crystal  space group  case  method  result
Mo  Im-3m  substitutional-interstitial Cu-N pair (Cu on the Mo site), 108 atoms in the defect-free supercell  r2SCAN meta-GGA  Cu-N distance (in the most stable configuration found) 1.92 Å
intermediate of the gas-phase silylation Cu(dmap)2 + SiH2Cl2 → Cu(SiHCl2)(dmap) + Hdmap  -  doublet, whose only reacting bonds are the old Cu-O and the new H-O; Hdmap: 1-dimethylamino-2-propanol, dmap: 1-dimethylamino-2-propoxide  ωB97X-D3(BJ)  Cu-N distance (bond that the reaction breaks) 2.05 Å; Cu-N Mayer bond order (bond that the reaction breaks) 0.85; H-Si distance (bond that the reaction breaks) 2.13 Å; H-Si Mayer bond order (bond that the reaction breaks) 0.38; Cu-Si distance (bond that the reaction forms) 3.63 Å; Cu-Si Mayer bond order (bond that the reaction forms) 0.03